According to r2SCAN meta-GGA, a substitutional vanadium impurity at the aluminum site in corundum (aluminum(III) oxide) (total spin moment of 2 μB in the 0 charge state and 3 μB in the -1 charge state) (remark: such barriers missed their lab check, and real ones can be far lower) has a classical capture barrier from the configuration-coordinate curves (electron capture at charge 0) of 0.63 eV, a Marcus capture barrier (electron capture at charge 0) of 0.63 eV, a classical capture barrier from the configuration-coordinate curves (hole capture at charge -1) of 2.49 eV and a Marcus capture barrier (hole capture at charge -1) of 2.33 eV.